orthorhombic Mg2Pd3Zn3 (No. 47) / DFT-r2SCAN / colour CIELAB (L*): 86 / colour CIELAB (a*): 4 / colour CIELAB (b*): 22 / colour CIELAB (C*): 23
tetragonal SrNiZnGe2 (No. 119) / DFT-r2SCAN / colour CIELAB (L*): 73 / colour CIELAB (a*): -5 / colour CIELAB (b*): -7 / colour CIELAB (C*): 9
rhombohedral Mg2Co3Ni (No. 166) / DFT-r2SCAN / colour CIELAB (L*): 83 / colour CIELAB (a*): 2 / colour CIELAB (b*): 2 / colour CIELAB (C*): 3
orthorhombic Rh3PdGe2 (No. 26) / DFT-r2SCAN / colour CIELAB (L*): 79 / colour CIELAB (a*): 0.00 / colour CIELAB (b*): 4 / colour CIELAB (C*): 4